Calculated properties

- rutile lead dioxide, +3% biaxial strain in the (001) plane: DFT-r2SCAN energy relative to the unstrained cell 11.47 meV/atom, mean in-plane stress, positive in tension 4.426 GPa